Calculated properties

Task: estimate the PBEsol result for Pb2STe [C2/m] (remark: doubtful: it relaxed to a cell whose proportions differ from the given one's by over 8%).
Answer: ΔE relative to the I41/amd configuration -37.30 meV atom⁻¹